Relaxed structures from a DFT study of B on Ga's site at the Ga core of the 90° Shockley partial in GaSb (F-43m)

They can include metastable forms and reference structures, such as a clean host or a free molecule. Learned potentials proposed many of the starting structures, and made any amorphous part.

The defect in the dipole's cell (BGa287Sb288, charge +2), relaxed in r2SCAN:
576
Lattice="21.2393 -21.3152 0.0118 23.7565 21.3152 -0.032 0 0 17.3492" pbc="T T T"
Sb 22.128 -18.209 0.019
Ga 24.599 -17.305 0.022
Sb 24.485 -14.65 0.013
Sb 16.973 -14.64 0.014
Ga 19.483 -13.755 0.017
Ga 26.947 -13.715 0.005
Sb 11.881 -11.107 0.025
Sb 19.444 -11.093 0.011
Sb 26.918 -11.075 -0.001
Ga 21.952 -10.211 0.006
Sb 21.985 -7.55 0.004
Ga 16.984 -6.673 -0.001
Ga 24.492 -6.658 -0.002
Ga 31.919 -6.7 0.011
Ga 9.334 -6.606 0.022
Sb 24.611 -3.997 -0.004
Sb 31.97 -4.05 0.011
Sb 9.253 -3.923 0.025
Ga 4.162 -3.101 0.025
Sb 20.012 -0.474 -0.007
Ga 1.27 0.451 0.036
Ga 15.565 0.687 0.044
Sb 8.232 3.124 0
Sb 22.852 3.105 -0.013
Sb 38.354 3.058 0.006
Ga 25.381 4.017 -0.011
Ga 40.849 4.015 -0.006
Sb 33.096 6.599 0.024
Sb 18.046 6.683 -0.013
Sb 25.501 6.673 -0.007
Ga 35.628 7.513 -0.003
Ga 20.543 7.559 -0.015
Ga 28.027 7.554 0
Sb 20.568 10.205 -0.005
Sb 28.071 10.22 -0.002
Ga 15.606 11.042 0.016
Ga 23.059 11.106 -0.012
Ga 30.592 11.108 0.014
Sb 23.028 13.762 -0.011
Sb 30.577 13.785 0
Ga 18.057 14.569 -0.019
Ga 25.522 14.657 -0.011
Sb 25.422 17.315 -0.014
Ga 20.41 18.178 -0.015
Sb 3.833 -0.441 0.101
Ga 8.708 0.48 0.121
Ga 33.074 3.906 0.068
Sb 15.585 13.677 0.061
Ga 34.472 -3.261 0.186
Sb 34.994 -0.683 0.697
Ga 11.997 0.73 1.671
Sb 37.635 -0.661 1.919
Sb 13.19 -3.866 1.996
Sb 30.627 -11.106 2.129
Ga 13.157 -6.568 2.095
Ga 15.811 -3.125 2.126
Sb 31.103 -0.499 2.117
Sb 23.723 -0.449 2.147
Ga 26.277 0.462 2.088
Ga 42.533 0.471 2.139
Sb 26.631 3.106 2.146
Sb 11.775 3.306 2.053
Ga 21.632 4.002 2.15
Sb 14.329 6.731 2.149
Ga 9.409 7.58 2.075
Sb 18.393 -18.194 2.182
Ga 20.882 -17.296 2.187
Sb 20.752 -14.644 2.181
Sb 28.18 -14.613 2.161
Ga 15.657 -13.802 2.185
Ga 23.242 -13.755 2.179
Sb 15.65 -11.112 2.177
Sb 23.199 -11.101 2.172
Ga 33.124 -10.289 2.151
Ga 10.62 -10.18 2.197
Ga 18.175 -10.219 2.183
Ga 25.687 -10.203 2.171
Sb 33.116 -7.664 2.157
Sb 25.715 -7.551 2.166
Sb 10.628 -7.48 2.19
Sb 18.213 -7.545 2.187
Ga 20.741 -6.668 2.175
Ga 28.207 -6.669 2.156
Sb 5.472 -3.964 2.2
Sb 20.865 -4.003 2.179
Sb 28.302 -4.014 2.157
Ga 38.011 -3.276 2.166
Ga 30.799 -3.156 2.182
Ga 23.394 -3.099 2.162
Ga 7.981 -3.02 2.237
Sb 16.289 -0.483 2.245
Ga 18.838 0.453 2.157
Sb 4.592 3.098 2.182
Sb 19.117 3.101 2.151
Ga 36.938 3.853 2.169
Ga 29.205 3.966 2.156
Ga 7.013 4.071 2.152
Ga 14.271 4.109 2.168
Sb 29.292 6.64 2.16
Sb 36.885 6.562 2.16
Sb 21.752 6.656 2.156
Ga 16.829 7.548 2.165
Ga 31.839 7.498 2.205
Ga 24.257 7.563 2.158
Sb 16.846 10.182 2.18
Sb 24.303 10.222 2.16
Sb 31.865 10.194 2.181
Ga 19.325 11.08 2.165
Ga 26.811 11.117 2.163
Sb 19.292 13.727 2.165
Sb 26.795 13.781 2.161
Ga 21.767 14.632 2.159
Ga 29.305 14.684 2.17
Sb 21.662 17.285 2.151
Ga 24.131 18.192 2.151
Sb 23.803 20.852 2.158
Ga 35.591 -6.818 2.271
Ga 5.134 0.464 2.26
Sb 34.288 3.007 2.291
Sb 35.566 -4.188 2.373
Sb 7.755 -0.351 2.449
Ga 33.55 0.442 2.609
Sb 12.587 -0.434 4.008
Ga 12.02 -3.06 4.242
Sb 41.253 -0.465 4.249
Ga 29.869 0.447 4.237
Ga 38.672 0.449 4.202
Sb 24.479 -14.657 4.347
Ga 19.483 -13.766 4.349
Ga 26.951 -13.76 4.347
Sb 19.447 -11.105 4.345
Sb 26.905 -11.118 4.335
Ga 29.386 -10.253 4.306
Ga 14.388 -10.164 4.332
Ga 21.954 -10.22 4.342
Sb 21.988 -7.56 4.338
Sb 29.383 -7.622 4.319
Sb 14.401 -7.465 4.308
Ga 31.883 -6.851 4.325
Ga 24.491 -6.662 4.334
Ga 16.949 -6.622 4.348
Sb 31.885 -4.235 4.323
Sb 24.607 -4.005 4.327
Ga 19.605 -3.094 4.333
Ga 27.112 -3.108 4.322
Sb 27.378 -0.454 4.298
Ga 1.273 0.457 4.33
Ga 22.496 0.456 4.331
Sb 15.428 3.119 4.303
Sb 22.845 3.102 4.318
Sb 38.325 3.092 4.321
Ga 17.928 3.997 4.326
Ga 25.381 4.006 4.312
Ga 40.848 4.003 4.313
Ga 10.599 4.183 4.302
Sb 18.027 6.645 4.332
Sb 25.505 6.668 4.32
Sb 10.633 6.79 4.263
Ga 20.522 7.536 4.325
Ga 35.628 7.5 4.338
Ga 13.123 7.599 4.327
Ga 28.032 7.557 4.323
Sb 13.121 10.221 4.33
Sb 20.56 10.186 4.327
Sb 28.082 10.229 4.326
Ga 23.048 11.094 4.33
Ga 30.606 11.132 4.34
Sb 23.017 13.749 4.328
Sb 30.611 13.819 4.335
Ga 18.06 14.595 4.343
Ga 25.508 14.642 4.327
Sb 25.398 17.297 4.322
Ga 20.422 18.198 4.315
Sb 22.13 -18.208 4.355
Ga 24.6 -17.304 4.364
Sb 16.971 -14.651 4.35
Sb 11.879 -11.113 4.36
Ga 9.376 -6.532 4.37
Sb 39.228 -4.073 4.36
Sb 17.031 -3.944 4.357
Sb 9.379 -3.823 4.379
Ga 4.128 -3.118 4.359
Sb 3.791 -0.458 4.357
Sb 19.921 -0.442 4.392
Ga 15.078 0.483 4.394
Sb 30.432 3.061 4.353
Sb 8.172 3.23 4.359
Sb 33.089 6.59 4.407
Ga 15.621 11.034 4.36
Sb 15.608 13.659 4.401
Ga 34.295 -3.291 4.538
Ga 33.057 3.894 4.466
Ga 8.773 0.675 4.769
Sb 33.805 -0.697 5.065
Ga 11.028 0.683 5.818
Sb 31.152 -0.673 6.254
Sb 37.68 -0.507 6.433
Ga 42.52 0.454 6.427
Sb 11.81 3.169 6.383
Sb 18.367 -18.208 6.519
Ga 20.864 -17.313 6.525
Sb 20.743 -14.658 6.521
Sb 28.177 -14.607 6.533
Ga 23.237 -13.772 6.521
Ga 15.702 -13.739 6.517
Sb 15.667 -11.063 6.504
Sb 23.192 -11.116 6.512
Sb 30.622 -11.077 6.486
Ga 10.618 -10.181 6.529
Ga 18.192 -10.2 6.508
Ga 25.68 -10.225 6.506
Ga 33.117 -10.249 6.511
Sb 25.7 -7.575 6.502
Sb 33.114 -7.624 6.521
Sb 10.626 -7.484 6.536
Sb 18.223 -7.536 6.501
Ga 20.748 -6.659 6.5
Ga 28.193 -6.715 6.493
Ga 13.157 -6.569 6.503
Sb 28.257 -4.071 6.494
Sb 5.426 -4.012 6.523
Sb 20.865 -3.999 6.49
Sb 13.2 -3.875 6.498
Ga 30.747 -3.275 6.473
Ga 37.972 -3.171 6.508
Ga 7.914 -3.062 6.538
Ga 23.394 -3.1 6.49
Ga 15.785 -3.014 6.544
Sb 23.713 -0.45 6.493
Ga 26.234 0.479 6.478
Sb 4.58 3.11 6.527
Sb 19.109 3.086 6.498
Sb 26.604 3.119 6.492
Ga 14.285 4.037 6.483
Ga 21.626 3.989 6.488
Ga 29.16 4.003 6.489
Ga 37.045 3.984 6.528
Sb 21.749 6.648 6.493
Sb 14.328 6.674 6.481
Sb 29.273 6.666 6.502
Sb 36.952 6.653 6.505
Ga 16.817 7.536 6.506
Ga 24.255 7.546 6.49
Ga 31.813 7.538 6.542
Ga 9.402 7.613 6.455
Sb 16.845 10.173 6.526
Sb 24.298 10.205 6.495
Sb 31.855 10.219 6.518
Ga 19.33 11.063 6.498
Ga 26.804 11.092 6.497
Sb 19.307 13.706 6.497
Sb 26.774 13.754 6.495
Ga 21.772 14.645 6.495
Ga 29.278 14.644 6.5
Sb 21.67 17.303 6.489
Ga 24.143 18.207 6.493
Sb 23.838 20.87 6.478
Ga 35.601 -6.801 6.575
Sb 35.574 -4.172 6.645
Ga 4.85 0.449 6.585
Ga 18.619 0.453 6.564
Sb 34.523 3.059 6.634
Ga 7.014 4.075 6.554
Sb 7.323 -0.449 6.668
Sb 15.997 -0.349 6.736
Ga 35.249 0.487 6.942
Sb 11.053 -0.404 8.293
Ga 30.135 0.45 8.532
Ga 10.651 4.119 8.55
Ga 11.702 -2.999 8.57
Sb 27.545 -0.457 8.573
Sb 41.408 -0.468 8.633
Ga 38.919 0.432 8.554
Ga 22.493 0.458 8.644
Sb 30.468 3.092 8.629
Sb 10.635 6.737 8.604
Ga 13.121 7.573 8.643
Sb 22.122 -18.212 8.701
Ga 24.593 -17.311 8.705
Sb 24.487 -14.655 8.693
Sb 16.974 -14.64 8.687
Ga 19.485 -13.756 8.689
Ga 26.952 -13.726 8.697
Sb 11.88 -11.101 8.701
Sb 19.445 -11.094 8.68
Sb 26.92 -11.082 8.681
Ga 14.396 -10.182 8.681
Ga 21.953 -10.211 8.677
Ga 29.405 -10.197 8.659
Sb 21.986 -7.55 8.67
Sb 29.427 -7.556 8.668
Sb 14.429 -7.493 8.664
Ga 24.492 -6.657 8.668
Ga 31.922 -6.702 8.685
Ga 9.3 -6.622 8.703
Ga 16.973 -6.648 8.671
Sb 31.972 -4.052 8.685
Sb 39.218 -4.1 8.653
Sb 9.212 -3.956 8.718
Sb 17.088 -3.985 8.659
Sb 24.61 -3.996 8.66
Ga 4.156 -3.099 8.709
Ga 19.64 -3.109 8.664
Ga 27.121 -3.098 8.656
Sb 19.967 -0.46 8.656
Ga 1.262 0.449 8.736
Sb 8.259 3.09 8.67
Sb 22.844 3.102 8.659
Sb 38.355 3.058 8.682
Sb 15.499 3.223 8.672
Ga 33.073 3.907 8.741
Ga 25.373 4.012 8.661
Ga 40.851 4.014 8.669
Ga 17.98 4.055 8.666
Sb 33.096 6.601 8.697
Sb 18.061 6.686 8.671
Sb 25.494 6.668 8.667
Ga 28.019 7.547 8.674
Ga 35.628 7.517 8.671
Ga 20.548 7.566 8.664
Sb 13.124 10.195 8.651
Sb 20.575 10.212 8.671
Sb 28.061 10.21 8.673
Ga 15.61 11.053 8.694
Ga 23.063 11.11 8.664
Ga 30.579 11.094 8.69
Sb 15.589 13.687 8.737
Sb 23.029 13.765 8.665
Sb 30.556 13.764 8.677
Ga 18.062 14.576 8.656
Ga 25.521 14.658 8.667
Sb 25.419 17.315 8.663
Ga 20.415 18.182 8.66
Sb 3.817 -0.442 8.827
Ga 8.573 0.406 8.826
Ga 34.474 -3.261 8.86
Ga 14.867 0.679 9.055
Sb 34.996 -0.682 9.369
Ga 12.584 0.712 10.14
Sb 37.636 -0.66 10.593
Sb 13.199 -3.794 10.722
Ga 26.287 0.463 10.747
Sb 11.858 3.224 10.689
Sb 28.192 -14.642 10.847
Sb 15.651 -11.111 10.847
Sb 23.199 -11.1 10.845
Sb 30.624 -11.095 10.819
Ga 33.122 -10.283 10.829
Ga 18.177 -10.222 10.849
Ga 25.686 -10.199 10.846
Sb 33.116 -7.659 10.836
Sb 18.217 -7.55 10.844
Sb 25.714 -7.548 10.838
Ga 20.744 -6.67 10.841
Ga 28.206 -6.665 10.831
Ga 13.157 -6.508 10.799
Sb 20.871 -4.006 10.833
Sb 28.3 -4.011 10.829
Ga 38.012 -3.275 10.842
Ga 15.839 -3.058 10.811
Ga 23.397 -3.099 10.827
Sb 31.101 -0.499 10.787
Sb 23.739 -0.449 10.789
Ga 42.533 0.471 10.826
Sb 19.144 3.099 10.829
Sb 26.633 3.108 10.816
Ga 36.937 3.853 10.842
Ga 7.032 4.027 10.81
Ga 21.643 4.004 10.831
Ga 29.207 3.969 10.829
Ga 14.279 4.181 10.788
Sb 29.294 6.643 10.833
Sb 36.884 6.563 10.833
Sb 21.76 6.658 10.833
Sb 14.353 6.781 10.833
Ga 9.406 7.595 10.774
Ga 16.849 7.576 10.836
Ga 24.261 7.566 10.835
Sb 24.306 10.225 10.837
Ga 19.336 11.094 10.839
Ga 26.812 11.12 10.839
Sb 19.298 13.738 10.841
Sb 26.797 13.784 10.838
Ga 21.773 14.639 10.835
Ga 29.305 14.691 10.848
Sb 21.664 17.29 10.828
Ga 24.134 18.195 10.831
Sb 18.391 -18.195 10.86
Ga 20.88 -17.295 10.867
Sb 20.751 -14.643 10.856
Ga 15.656 -13.802 10.856
Ga 23.241 -13.755 10.854
Ga 10.624 -10.168 10.872
Sb 10.635 -7.466 10.862
Ga 35.591 -6.815 10.947
Sb 5.476 -3.956 10.88
Ga 30.798 -3.156 10.854
Ga 7.973 -2.977 10.924
Sb 16.366 -0.444 10.908
Ga 18.866 0.449 10.865
Sb 4.597 3.086 10.861
Ga 31.841 7.503 10.88
Sb 16.859 10.203 10.856
Sb 31.869 10.199 10.855
Sb 23.802 20.854 10.856
Sb 35.566 -4.185 11.049
Ga 5.172 0.457 10.983
Sb 34.287 3.007 10.964
Sb 7.806 -0.314 11.243
Ga 33.549 0.442 11.28
Sb 12.487 -0.224 12.796
Ga 12.013 -2.894 12.944
Sb 41.242 -0.466 12.927
Ga 29.869 0.448 12.908
Ga 38.664 0.449 12.877
Sb 15.444 3.115 12.916
Ga 10.636 4.143 12.866
Sb 10.653 6.758 12.932
Sb 22.134 -18.205 13.034
Ga 24.605 -17.302 13.032
Sb 16.97 -14.654 13.021
Sb 24.479 -14.655 13.023
Ga 19.481 -13.765 13.022
Ga 26.952 -13.762 13.013
Sb 11.881 -11.113 13.032
Sb 19.446 -11.104 13.016
Sb 26.904 -11.118 13.008
Ga 14.392 -10.17 13.004
Ga 21.954 -10.219 13.014
Ga 29.382 -10.242 12.988
Sb 21.989 -7.559 13.007
Sb 29.379 -7.613 12.998
Sb 14.415 -7.472 12.975
Ga 31.881 -6.848 13.003
Ga 24.49 -6.658 13.005
Ga 16.968 -6.645 13.012
Ga 9.391 -6.518 13.04
Sb 31.882 -4.232 12.999
Sb 39.226 -4.073 13.036
Sb 17.07 -3.977 12.997
Sb 24.608 -4.001 12.996
Sb 9.402 -3.81 13.044
Ga 4.132 -3.115 13.036
Ga 19.64 -3.111 13.003
Ga 27.113 -3.103 12.995
Sb 20.054 -0.467 13.022
Sb 27.377 -0.45 12.967
Ga 1.286 0.461 13.026
Ga 15.068 0.473 13.009
Ga 22.585 0.457 12.999
Sb 22.869 3.108 12.993
Sb 30.431 3.063 13.027
Sb 38.322 3.092 12.996
Sb 8.221 3.18 13.022
Ga 17.932 4 12.984
Ga 25.397 4.012 12.989
Ga 40.845 4.002 12.987
Sb 18.034 6.646 13.001
Sb 25.515 6.675 12.996
Ga 20.527 7.54 12.999
Ga 35.628 7.5 13.012
Ga 13.124 7.614 12.998
Ga 28.04 7.563 12.998
Sb 13.119 10.231 13.011
Sb 20.563 10.189 13.002
Sb 28.089 10.236 13.001
Ga 15.621 11.036 13.034
Ga 23.051 11.097 13.006
Ga 30.612 11.14 13.014
Sb 23.02 13.752 13.004
Sb 30.623 13.829 13.008
Ga 18.06 14.595 13.019
Ga 25.512 14.646 13.004
Sb 25.402 17.301 13
Ga 20.419 18.198 12.991
Sb 3.811 -0.453 13.063
Ga 33.056 3.894 13.14
Sb 33.09 6.59 13.081
Sb 15.608 13.661 13.078
Ga 34.292 -3.289 13.214
Ga 9.132 0.728 13.631
Sb 33.8 -0.695 13.739
B 11.176 0.796 14.432
Sb 31.147 -0.671 14.929
Sb 11.741 2.998 14.952
Sb 13.231 -3.879 15.122
Ga 30.744 -3.273 15.149
Sb 37.672 -0.508 15.108
Ga 42.508 0.456 15.101
Ga 14.212 3.961 15.054
Sb 14.295 6.62 15.141
Ga 9.41 7.602 15.106
Sb 18.366 -18.206 15.193
Ga 20.863 -17.309 15.198
Sb 20.739 -14.654 15.196
Sb 28.183 -14.603 15.197
Ga 23.233 -13.768 15.193
Ga 15.703 -13.748 15.188
Sb 15.672 -11.075 15.171
Sb 23.188 -11.112 15.187
Sb 30.626 -11.084 15.156
Ga 10.625 -10.18 15.203
Ga 18.196 -10.209 15.183
Ga 25.676 -10.219 15.175
Ga 33.116 -10.247 15.191
Sb 25.696 -7.57 15.176
Sb 33.111 -7.623 15.2
Sb 10.641 -7.481 15.202
Sb 18.233 -7.546 15.173
Ga 20.756 -6.668 15.177
Ga 28.188 -6.707 15.17
Ga 13.175 -6.577 15.165
Sb 28.252 -4.065 15.171
Sb 5.443 -4 15.195
Sb 20.883 -4.009 15.167
Ga 37.969 -3.172 15.183
Ga 7.942 -3.068 15.195
Ga 15.838 -3.11 15.195
Ga 23.41 -3.101 15.169
Sb 16.258 -0.456 15.171
Sb 23.749 -0.453 15.18
Ga 4.951 0.475 15.249
Ga 18.83 0.454 15.178
Ga 26.259 0.481 15.162
Sb 4.602 3.123 15.193
Sb 19.13 3.1 15.155
Sb 26.614 3.123 15.17
Ga 21.648 4.001 15.162
Ga 29.167 4.006 15.166
Ga 37.042 3.983 15.203
Ga 7.04 4.08 15.185
Sb 21.759 6.656 15.166
Sb 29.279 6.67 15.177
Sb 36.951 6.651 15.179
Ga 16.791 7.504 15.165
Ga 31.818 7.542 15.217
Ga 24.266 7.554 15.166
Sb 16.83 10.149 15.198
Sb 24.305 10.212 15.17
Sb 31.861 10.224 15.192
Ga 19.317 11.047 15.17
Ga 26.813 11.101 15.172
Sb 19.3 13.695 15.172
Sb 26.787 13.763 15.17
Ga 21.765 14.638 15.17
Ga 29.294 14.655 15.172
Sb 21.665 17.297 15.165
Ga 24.138 18.203 15.167
Sb 23.823 20.866 15.151
Ga 35.599 -6.802 15.251
Sb 35.571 -4.172 15.32
Sb 7.469 -0.434 15.332
Sb 34.521 3.058 15.31
Ga 35.243 0.487 15.618
Sb 11.267 -0.281 16.654
Ga 10.645 4.069 17.147
Ga 11.758 -2.967 17.17
Ga 38.912 0.432 17.227
Ga 30.137 0.45 17.214
Sb 10.64 6.7 17.247
Ga 14.404 -10.205 17.347
Ga 29.406 -10.199 17.326
Sb 29.426 -7.557 17.34
Sb 14.442 -7.523 17.319
Sb 39.214 -4.106 17.327
Sb 17.113 -4.008 17.341
Ga 19.664 -3.123 17.342
Ga 27.121 -3.096 17.337
Sb 27.548 -0.456 17.264
Sb 41.397 -0.471 17.304
Ga 22.53 0.459 17.331
Sb 30.47 3.091 17.307
Sb 15.437 3.271 17.302
Ga 17.981 4.05 17.321
Ga 13.117 7.55 17.304
Sb 13.122 10.176 17.324
